First-principles data

As dangling bond (backed by two Ga and one Al) with added OH near the interface of Al2O3 on As-terminated GaAs(001), in the GaAs layer, 1.0 Å from its lower arsenic-terminated (001) boundary with Al2O3 (interface 2) by HSE06 (remark: one site in one model; shallow levels aren't counted; a lower structure may be missing; the passivant also bonds to other atoms) -> charge state stable throughout the band gap of GaAs 0.00 e